Computed values

[LDA] monoclinic ZrO2, space group P21/c, doped with lanthanum (12.5% of cation sites) and containing 3.12% compensating oxygen vacancies, on a (001) polar-phase template at -2% epitaxial strain, in its own energetically favored orientation, one Zr28La4O62 quasirandom configuration (remark: not checked against measurements): shortest edge length of the pseudo-cubic unit cell = 4.992 Å, second-longest pseudocubic lattice parameter = 5.099 Å, longest pseudocubic axis = 5.406 Å
[transition-state theory on r2SCAN+rVV10] Si(100)-(2×1), with one F on each dimer atom, etch step (*Si)SiF3 → *SiF + SiF2(g) (SiF2 leaving; once the site has reacted with 2 F2; Ge in place of one of the site's Si neighbours), 1.18 nm² cell (remark: this method missed its lab check on barriers; the products lie above the transition state): lg(k/s⁻¹) for passage over the barrier at 25 °C = -25.8, lg(k/s⁻¹) for passage over the barrier at 250 °C = -9.1, lg(k/s⁻¹) for passage over the barrier at 600 °C = -0.2
[scalar-relativistic r2SCAN] free pair of neutral iron and hafnium atoms, lowest state identified, spin-unrestricted SCF: expectation value of the S² operator with the atoms 1.3 Å apart = 0.27, expectation value of the S² operator with the atoms 1.4 Å apart = 0.19, expectation value of the S² operator with the atoms 1.5 Å apart = 0.09, expectation value of the S² operator with the atoms 1.6 Å apart = 0.00, expectation value of the S² operator with the atoms 1.8 Å apart = 0.00
[HSE06 on r2SCAN geometries] amorphous In-Ga-Zn oxide (In:Ga:Zn = 5:1:3), O atom (bonded to 3 In and 1 Zn; 3.47 Å from the defect) at interstitial H (charge +1; as a hydroxyl; nearest metals Zn at 2.4 Å, In at 2.7 Å, In at 2.9 Å, In at 2.9 Å and In at 2.9 Å) (remark: such values missed their lab check; a learned potential made the glass; includes a lasting rearrangement of the glass): ¹⁷O QCC (C_Q) = -2.54 MHz
[r2SCAN with half a core hole] non-crystalline In–Ga–Zn oxide with [In]:[Ga]:[Zn] = 2:2:1, O atom (of a hydroxyl; neighbours Ga at 1.86 Å (which has 4 O), In at 2.31 Å (6 O), Zn at 2.39 Å (5 O); H at 0.973 Å; 0.97 Å from the defect) at interstitial H (charge +1; as a hydroxyl; nearest metals Ga at 2.4 Å, In at 2.5 Å, Zn at 2.8 Å, Ga at 2.9 Å and In at 3.4 Å), 1 eV broadening, energies calibrated against the measured ZnO peak (remark: such values missed their lab check; a learned potential made the glass): rising-edge energy at 0.25 Mb in the O K-edge absorption spectrum = 534.12 eV, O K-edge XAS intensity-weighted average energy (IWAE, 528–548 eV) = 540.30 eV, O K-edge XANES peak energy (peak 1 of 3) = 536.4 eV, E_peak (O K-edge XAS, 2nd of 3 peaks) = 539.0 eV, photon energy at the 3rd of 3 O K-edge absorption maxima = 541.3 eV
[r2SCAN+rVV10] a-Si3N4 surface bearing 4.3 NH2 groups and 4.3 NH groups per nm², reaction N-H* + MoCl5 → N-MoCl4* + HCl at a full inhibitor layer of benzotriazole (bound by benzotriazole + NH2* → C6H4N3* + NH3; 3.4 per nm²), simulation cell cross-section 1.16 nm² (remark: not checked against measurements; a higher saddle may lie on the way; an unconfirmed saddle; its edge-sharing tetrahedra may be unusually reactive; one patch of a glass that a learned potential made; the slab has a lower form): ETS relative to the separated reactants = 1.87 eV, Ea from the adsorbed state = 2.58 eV, change in transition-state energy on inhibition, inhibited minus uninhibited, most favourable site on each surface = 2.86 eV
[rev-vdW-DF2] CH2CCHCCH2 adsorbed on Mo(111): d(C_ads–Mo_surf), shortest = 2.06 Å, d_max(C-C) within the adsorbate = 1.50 Å
[harmonic transition-state theory on rev-vdW-DF2] reaction Ir(EtCp)(cod)* → Ir(EtCp)* + cod* on Al/Ir-terminated IrAl(110), cod: 1,5-cyclooctadiene (remark: this method missed its lab check on barriers; the path may rise further; only an estimate, as no saddle converged): log10(kf/s⁻¹) at 200 °C = 0.3, log10(kf/s⁻¹) at 300 °C = 2.3, log10(kf/s⁻¹) at 400 °C = 3.7, base-10 logarithm of the per-site reverse rate constant in s⁻¹ at 300 °C and unit coverages = -13.1, log10 of the reactive sticking coefficient at 300 °C = -7.3
[HSE06] InGaZnO4 [P2/m, no. 10], substitutional P on the O site (PO), Ga and Zn ordered in rows, charge 0, spin 1/2, on the O site with 2 Ga and 2 Zn at a mean 2.03 Å, about Cs symmetry, nucleus: Ga with 3 O at 1.84 to 1.90 Å and 1 P at 2.21 Å, 2.21 Å from the atom with the most spin, mean of 2 alike (remark: this charge is never the stable one; the isotropic part lacks core polarization): ⁶⁹Ga isotropic hyperfine coupling = -70.3 MHz, axial hyperfine coupling constant b of ⁶⁹Ga (with A∥ = a + 2b) = -1.86 MHz
[r2SCAN+rVV10] amorphous TiO2 with 4.1 OH/nm², reaction Ru(tmm)(CO)3 → Ru(tmm)(CO)2* + CO (Ru(tmm)(CO)3 = tricarbonyl(trimethylenemethane)ruthenium) at a full inhibitor layer of bis(dimethylamino)dimethylsilane (bound by SiMe2(NMe2)2 + H* → SiC4H12N* + C2H7N; 2.0 per nm²), less one molecule per cell,, simulation cell cross-section 1.46 nm² (remark: not checked against measurements; one patch of a glass that a learned potential made): ETS relative to the separated reactants = 0.98 eV, Ea from the adsorbed state = 1.77 eV, change in transition-state energy on inhibition, inhibited minus uninhibited, most favourable site on each surface = 0.00 eV, reaction energy from the separated reactants to the adsorbed products = 0.67 eV, energy of the separated products relative to the separated reactants = 0.68 eV
[ωB97M-V/SMD//B3LYP-D4] OH⁻-mediated Si–N bond scission in the SiCN model cluster Si(CH3)(NH2)2-NHSiH3 in water, extra explicit waters: 3, etchant: 1 M, mechanism: associative (remark: this method missed its lab check; ωB97M-V's Si-N barriers are far below those from measured etch rates): gas-phase electronic energy component of the Gibbs free energy of activation at 25 °C = -23.8 kJ mol⁻¹, ΔΔG‡_solv (continuum model, 25 °C) = 24.4 kJ mol⁻¹, ΔZPE‡ at 25 °C = 12.3 kJ mol⁻¹, thermal enthalpy contribution to ΔG‡ at 25 °C = -6.1 kJ mol⁻¹, entropy correction (-TΔS) to the Gibbs activation energy at 25 °C = 66.9 kJ mol⁻¹
[PBEsol] Ru2Al3 [I4/mmm, no. 139], Al lattice sites left vacant at random, 10% of Al sites, equivalent to 6.0 per 100 total lattice sites: crystal density = 6.97 g/cm3, volume change relative to the perfect crystal with the same number of lattice sites (uncertainty at least 0.5 percentage points) = -2.8 %
[HSE06] monoclinic ZrO2 [P21/c], Te on O's site, on the O site with 3 Zr neighbours at a mean 2.09 Å, net spin 1 μB at charge +3 and 0 μB at charge +2, in a metastable form at charge +3 (remark: it has rearranged away from the named sites; one charge is never the lowest (negative U)): (2+/3+) defect level above the top of the valence band = 1.97 eV, (2+/3+) defect level below the bottom of the conduction band = 3.32 eV
[LAK] LaIr3Ge2 [P6/mmm, no. 191], r²SCAN geometry: product of bulk resistivity and electron mean free path for current along a, with constant mean free path = 38.1 ×10⁻¹⁶ Ω m², ρλ along the c axis at constant λ = 7.78 ×10⁻¹⁶ Ω m², product of bulk resistivity and electron mean free path ρ0λ (constant λ, conductivity averaged over directions) = 16.6 ×10⁻¹⁶ Ω m²
[harmonic transition-state theory on optB88-vdW//rev-vdW-DF2] the reaction CCHCHCHCCHCH2CO* + O* → CCHCHCHCCCH2CO* + OH* on Rh(211) (remark: the same calculation in rev-vdW-DF2 missed its lab check on barriers): log₁₀(k1/s⁻¹), forward step, per site with θ = 1 for each adsorbed reactant, T = 200 °C = -1.1, log₁₀(k1/s⁻¹), forward step, per site with θ = 1 for each adsorbed reactant, T = 300 °C = 1.5, log₁₀(k1/s⁻¹), forward step, per site with θ = 1 for each adsorbed reactant, T = 400 °C = 3.4, base-10 logarithm of the per-site reverse rate constant in s⁻¹ at 300 °C and unit coverages = -0.5
[vdW-DF2] AsH3 adsorbed on θ-TaN(0001), with a full layer of NH in the places of the next N, coverage 1.12 per nm², intact (remark: not checked against measurements; an idealized termination): E_slab+ads − E_slab − E_ads,free = -0.22 eV
[HSE06] N_O in a-Ga2O3, O site, d(Ga–O) = 1.85, 1.85, 1.96 Å in the defect-free cell (remark: a learned potential made the glass; not checked against measurements, and a related check on crystals missed; a single hole may be bound too weakly; one site in one model): donor ionization energy (0/1+) = 1.52 eV, (1−/0) defect level below the bottom of the conduction band = 1.22 eV, (0/1+) defect level above the top of the valence band = 2.15 eV, acceptor ionization energy (1−/0) = 2.45 eV
[r2SCAN+rVV10] amorphous SiBCN with 8% H (modelled as Si28B24N54C8H10), reaction Si-N + HF → Si-F + H-N of one molecule with one Si-N bond, at one 1.74 Å bond picked as typical, with the attacked Si bonded to 4 N, and the leaving N to 1 B and 2 Si at angles of 116° and 121° to the bond, at the transition state (remark: the glass is a bond-switching model; other bonds change too; the attacked bond doesn't fully break): net charge on the attacked Si by Bader partitioning = 3.12 e, AIM charge on the departing nitrogen atom = -2.20 e, QTAIM charge of the molecule's F atom = -0.79 e, Bader charge on the transferred H atom = 0.61 e
[optB88-vdW//rev-vdW-DF2] fluorite-type NiSi2: harmonic formation enthalpy at 298 K = -0.245 eV atom⁻¹
[RPBE ΔSCF on r2SCAN+rVV10 geometries] clean (111) surface of iridium, Cl atom (bonded to 3 Ir of the surface) of reacted WCl6 (split into Cl5W (on Ir) and Cl (on Ir)), 0.98 nm⁻² coverage (remark: its lab check passed, but had no case like this; other products may be lower): Cl 2p3/2 binding energy (referenced to the Fermi level, calibrated to one measured line) = 198.73 eV
[rev-vdW-DF2] Br loss from adsorbed MoO2(NH2)Br2 to give MoO2(NH2)Br* and Br* on β-Mo2N(001) with Mo/N termination (remark: this method missed its lab check): forward activation barrier from the adsorbed reactant = 0.08 eV
[r2SCAN+rVV10 on rescaled rev-vdW-DF2 geometries] one Mo atom filling a single Cu vacancy 3.5 Å beneath the Al-terminated (001) facet of CuAl2 (θ) (remark: the same calculation in rev-vdW-DF2 missed its lab check on pure metals): E_sub (Mo replacing Cu, solid Mo and Cu as references) = 1.62 eV
[r²SCAN] AlN in the flat-layer P6_3/mmc-type hexagonal structure (planarity imposed), 50% of cation sites occupied by Ga, fully relaxed Al24Ga24N48 supercell, one special quasi-random structure (remark: the same calculation in HSE06 missed its lab check): calculated E_gap (counting any defect levels) = 2.78 eV
[rev-vdW-DF2//r2SCAN+rVV10] hydroxylated monoclinic HfO2(001) with 7.6 bridging OH/nm², reaction O-HfCl3* + H2O → O-HfCl2(OH)* + HCl (co-reactant's ligand exchange; following O-H* + HfCl4 → O-HfCl3* + HCl; the grafted Hf is bonded to two O and one OH of the surface; one surface proton has also moved), periodic surface cell, 1.06 nm² (remark: r2SCAN+rVV10 missed its lab check on barriers; a higher saddle may lie on the way; a lower path may exist; no saddle was found; the barrier may be largely the molecule's release from another site): activation barrier from the adsorbed state = 1.36 eV